Computed values

Experiment gives unstrained CoAl2O4 (cubic, Fd-3m) a density of 4.37 g/cm³. cubic CoAl₂O₄ (Fd3̄m) (uniaxial [110] strain of -1.2%) was studied in LDA, where its crystal density equals 4.595 g/cc, its average distance from each atom to its closest neighbor equals 1.898 Å, its shortest O–neighbor distance in the first coordination shell equals 1.890 Å, its distance from O to its farthest first-shell neighbor equals 1.920 Å and its mean transverse strain ε_trans equals 0.371 %.
Within PBEsol, BaCaAg2Si2 (Pmm2) is found to have a crystal density of 5.058 g/cc, an average distance from each atom to its closest neighbor of 2.752 Å, a lattice parameter along the a axis of 4.349 Å, a b of 4.475 Å, a c of 7.581 Å and a ⟨dNN⟩ (Ag site, 3-fold coordination) of 2.519 Å.
As measured, Ti (fcc, Fm-3m) has a = 4.02 Å (film, nanostructure, nanocrystalline, initial growth stage, ion-beam sputtered). As measured, Ti (α, hexagonal, P63/mmc) has a density of 4.5 g/cm³. fcc Ti was studied in PBEsol, where its crystal density equals 4.783 g/cc, its average distance from each atom to its closest neighbor equals 2.864 Å, its lattice parameter along the a axis equals 4.051 Å and its ⟨dNN⟩ (Ti site, 12-fold coordination) equals 2.864 Å.
rhombohedral ZrV₃C₄ (R3̄m) was studied in PBE, where its crystal density equals 6.094 g/cc, its average distance from each atom to its closest neighbor equals 2.131 Å, its lattice parameter along the a axis equals 3.049 Å, its c equals 29.65 Å and its ⟨dNN⟩ (V site, 6-fold coordination) equals 2.111 Å.